Simulation summary

According to r2SCAN molecular dynamics, one impact of a neutral 25 eV Xe atom on (100) surface of silicon, initially bare with p(2×2) buckled dimers, after addition of 13.5 fluorine atoms per square nanometer (incident along the surface normal, on a trajectory passing 0.72 Å from the F atom 1.0 Å above the top and 1.81 Å from the Si atom 0.2 Å below the top, substrate at 0 K, at the moment of maximum force on the projectile) (remark: one trajectory, not a mean) has a force on the bombarding species of 13.7 eV/Å, a distance between the projectile and the nearest F atom of 1.94 Å and a depth of the impinging particle referenced to the topmost atom of the host (positive downwards) of -2.33 Å.